First-principles data

* LiMg8Au6(10-11) slab (No. 148): DFT-r2SCAN surface energy 0.9 J/m²